First-principles data

## Pt₂Y₅Sb [I4/mcm]
r2SCAN results
states at Fermi level with spin-orbit coupling: 0.73 per eV per atom

## Bi₄Pd₃Sr₃ [I-43d]
r2SCAN+rVV10 results
states at Fermi level with spin-orbit coupling: 0.64 per eV per atom

## InAuY₂ [Amm2]
r2SCAN results
states at Fermi level with spin-orbit coupling: 0.63 per eV per atom

## Bi₂Sn₃PdSr₃ [P-62m]
r2SCAN+rVV10 results
states at Fermi level with spin-orbit coupling: 0.44 per eV per atom

## SnPd₆Ca [P-6m2]
r2SCAN results
states at Fermi level with spin-orbit coupling: 0.27 per eV per atom

## Ir₃Rh₂S₈ [C2/m]
r2SCAN results
states at Fermi level with spin-orbit coupling: 0.50 per eV per atom
cohesive energy with spin-orbit coupling: 4.55 eV/atom

## Al₃Au₄CuY₂ [P-4m2]
r2SCAN results
states at Fermi level with spin-orbit coupling: 0.55 per eV per atom

## Sn₂NiMg₂ [I4₁/amd]
r2SCAN results
states at Fermi level with spin-orbit coupling: 0.40 per eV per atom

## SrNiSn3 [Pmn21]
r2SCAN results
states at Fermi level with spin-orbit coupling: 0.35 per eV per atom

## Heusler SnNi₂Sc [Fm-3m]
r2SCAN results
states at Fermi level with spin-orbit coupling: 0.57 per eV per atom

## Mg2NbPt3 [P4/mmm]
r2SCAN results
states at Fermi level with spin-orbit coupling: 0.41 per eV per atom
cohesive energy with spin-orbit coupling: 5.00 eV/atom

## Sn₁₂Ni₄Y [Im-3]
r2SCAN results
states at Fermi level with spin-orbit coupling: 0.36 per eV per atom

## PdPb₂LiO₆ [P2₁/c]
r2SCAN results
states at Fermi level with spin-orbit coupling: 0.28 per eV per atom

## Sn₂Hg₂Sr [C2/m]
r2SCAN results
states at Fermi level with spin-orbit coupling: 0.20 per eV per atom

## NiPt₂Ge [Fmmm]
r2SCAN results
states at Fermi level with spin-orbit coupling: 0.24 per eV per atom

## In₄Au₂Mg₅ [Pbam]
r2SCAN results
states at Fermi level with spin-orbit coupling: 0.33 per eV per atom

## La₅Sb₂As₂ [Cmce]
r2SCAN+rVV10 results
states at Fermi level with spin-orbit coupling: 0.89 per eV per atom

## Zn₄TaHf [F-43m]
r2SCAN results
states at Fermi level with spin-orbit coupling: 0.52 per eV per atom
cohesive energy with spin-orbit coupling: 3.43 eV/atom

## Al₃NiHf₂ [R-3m]
r2SCAN results
states at Fermi level with spin-orbit coupling: 0.32 per eV per atom
cohesive energy with spin-orbit coupling: 5.15 eV/atom

## AuFe₂Sc₈ [C2/m]
r2SCAN results
states at Fermi level with spin-orbit coupling: 0.70 per eV per atom

## ZnPt₃Pd₁₂ [P4/mmm]
r2SCAN results
states at Fermi level with spin-orbit coupling: 1.42 per eV per atom

## SnIn₂Mg₈ [C2/m]
r2SCAN results
states at Fermi level with spin-orbit coupling: 0.38 per eV per atom

## IrRh₅Hf₆ [Immm]
r2SCAN results
states at Fermi level with spin-orbit coupling: 0.73 per eV per atom
cohesive energy with spin-orbit coupling: 6.64 eV/atom

## SnAlZn₂Rh₄ [P4/mmm]
r2SCAN results
states at Fermi level with spin-orbit coupling: 0.16 per eV per atom

## Pt₂Ge₃ [P2₁/m]
r2SCAN results
states at Fermi level with spin-orbit coupling: 0.34 per eV per atom

## AcThPt2 [R-3m]
r2SCAN results
states at Fermi level with spin-orbit coupling: 0.40 per eV per atom

## Y3ScIr4 [P4/mmm]
r2SCAN results
states at Fermi level with spin-orbit coupling: 0.29 per eV per atom
cohesive energy with spin-orbit coupling: 6.11 eV/atom

## In₂PtPdCa [P4/nmm]
r2SCAN results
states at Fermi level with spin-orbit coupling: 0.43 per eV per atom

## Mn₃YbBa₄O₁₂ [R-3m]
r2SCAN+U results
states at Fermi level with spin-orbit coupling: 0.16 per eV per atom

## SnRh₂La₂ [C2/c]
r2SCAN results
states at Fermi level with spin-orbit coupling: 0.68 per eV per atom

## Zn₃Au₂AgSc₂ [P-4m2]
r2SCAN results
states at Fermi level with spin-orbit coupling: 0.48 per eV per atom

## Mn₄NbHf [F-43m]
r2SCAN results
states at Fermi level with spin-orbit coupling: 0.53 per eV per atom
cohesive energy with spin-orbit coupling: 4.30 eV/atom